Computed values

| compound | space group | system | functional | remark | result | experimental value |
|---|---|---|---|---|---|---|
| In₄O₄SSe | Pmmm | biaxially strained by +1% in the (001) plane | PBEsol | - | cell parameter a 3.639 Å; cell length b 4.141 Å; c-axis length 11.67 Å; crystallographic density Dx 5.989 g/cm3; average nearest-neighbour interatomic distance 2.271 Å; min. In–1NN distance 2.174 Å | - |
| HgZn5S6 | P3m1 | - | vdW-DF-cx | - | orientationally averaged effective hole mass (harmonic average) 0.505 mₑ | - |
| ScInAl₂N₄ | I4̄ | - | PBEsol | - | arithmetic mean of the Voigt and Reuss shear moduli 70.53 GPa; modulus of elasticity (Hill average) 185.7 GPa; single-crystal elastic constant C11 231.7 GPa; single-crystal elastic constant C12 139.9 GPa; single-crystal elastic constant C13 143.5 GPa | - |
| In₂O₃ (indium oxide) | R3̄c | lattice fixed to that of Ti₂O₃ | LDA | - | average nearest-neighbour interatomic distance 1.949 Å; avg. NN distance at the In site (6 neighbors) 2.018 Å | - |
| SnCSi₆ | R3m | - | MACE-MPA-0 (machine-learned potential) | - | lowest ω_opt(Γ) (< 0 if imaginary) 90.00 cm-1 | - |
| GeBiSbS4 | R3m | - | LDA | doubtful: the gap is so narrow that the bands may be inverted | orientationally averaged effective hole mass (harmonic average) 0.264 mₑ | - |
| InSe (indium monoselenide) | - | 2D sheet, ε_biax = +3% in plane | PBE | without LO-TO splitting | highest phonon wavenumber at q = 0 (without LO–TO splitting) 204 cm-1 | - |
| CsMnI₃ (cesium manganese iodide) | P6₃/mmc | - | r2SCANh | - | calculated energy band gap 3.83 eV | - |
| Na2Pd3Se4 | Fddd | - | PBEsol | - | atomic volume 21.9 Å³ per atom | - |
| B1 aluminum arsenide | - | - | GFN1-xTB (tight binding) | - | Debye temperature (elastic) 353.3 K | AlAs (F-43m): Debye temperature = 416 K (single crystal) |
| ZnGeSe₂ | - | 2D sheet | LDA | - | calculated smallest valence-to-conduction band gap at the same k-point 0.788 eV | - |
| Ga₂AlP₂N | P3m1 | - | MACE-MPA-0+D3(BJ) (machine-learned potential) | - | atomic volume 17.0 Å³ per atom | - |